Simulation summary

Q: What does r²SCAN+rVV10 give for Zr2N2Te in P63/mmc (-1% biaxial strain in the (0001) plane)?
A: The V/N is 16.4 Å³ per atom.